Computed values

Formula, Symmetry, System, Theory, Result, observed
GeSbH4Cl3, "P1, No. 1", -, HSE06+D3, calculated band gap 3.12 eV, -
CoLaSrO4, "P4/nmm, No. 129", -, r²SCAN+U, density 5.82 g/cm³; energy above competing phases 41 meV/atom, -
V7Mn2O11, "P-1, No. 2", -, r²SCAN+U, formation energy -2.29 eV per atom, -
BeHgSiS4, "I-4, No. 82", -, r²SCAN+rVV10, density 4.34 g/cm³; energy above competing phases 26 meV/atom; cohesive energy 3.83 eV/atom, -
MgSn2F6, Pa-3, -, r²SCAN, density 3.86 g/cm³; energy above competing phases 31 meV/atom; cohesive energy 4.35 eV/atom, -
Cu2RbI3, "Cmcm, No. 63", -, r²SCAN+rVV10, formation energy -0.69 eV per atom, -
Fe3Li3Te2O12, "P1, No. 1", -, r²SCAN, density 5.21 g/cm³; energy above competing phases 23 meV/atom; cohesive energy 4.47 eV/atom, -
VSr2O3Cl, "P4/nmm, No. 129", "double counting: following, kelvin: 600", PBEsol+DMFT at 600 K, magnetic ions' share of the states at the poorer edge of that gap 83 %, -
FeGe4P4, P1, -, r²SCAN, magnetic moment 0.00 μB per atom, -
NbFe2HgO6, "P-1, No. 2", -, r²SCAN+U, formation energy -1.90 eV per atom, -
lithium hexafluorotitanate, "Fddd, No. 70", -, r²SCAN, formation energy -3.49 eV per atom, -
MnHgF6, "R-3, No. 148", -, PBE, density 5.23 g/cm³; energy above competing phases -71 meV/atom; cohesive energy 3.39 eV/atom, -
AuBa2Br2F3, "Cmme, No. 67", spin-unpolarized, r²SCAN, volume 25.2 Å³ per atom, -
MgCd2WO6, C2, -, r²SCANh, volume 12.9 Å³ per atom, -
MnLi2Si, "P4/nmm, No. 129", -, r²SCAN, formation energy -0.31 eV per atom, -
Ni3Li4O3F4, "I4/mmm, No. 139", -, r²SCAN+U, density 4.49 g/cm³; energy above competing phases 32 meV/atom, -
AgFeOF2, Pmma, -, r²SCAN+U, formation energy -1.72 eV per atom, -
Mn5CuNa4O10, "P-1, No. 2", -, r²SCAN, largest atomic moment 3.30 μB; lead of parallel spins over the best other order -68 meV per magnetic atom, -
PdHgCs2Cl6, "P4/mmm, No. 123", -, HSE06, calculated least direct gap 1.09 eV, -
AlInCdTe4, "I-4, No. 82", -, DD-r²SCANH with spin-orbit coupling, excess of the least direct gap over the band gap by DD-r2SCANH 0.11 eV, -
thorium oxydifluoride, "P63/mmc, No. 194", -, HSE06, formation energy -4.17 eV per atom, ThOF2 (phase not stated): formation enthalpy -1665.2 kJ/mol (298 K)
Hf4B2O11, "C2, No. 5", -, PBE, volume 12.9 Å³ per atom, -
MoCs2Se4, "I41/a, No. 88", -, HSE06, calculated band gap 2.44 eV, -
Ir8Os3Lu5B2, "Amm2, No. 38", spin-unpolarized, r²SCAN, formation energy -0.73 eV per atom, -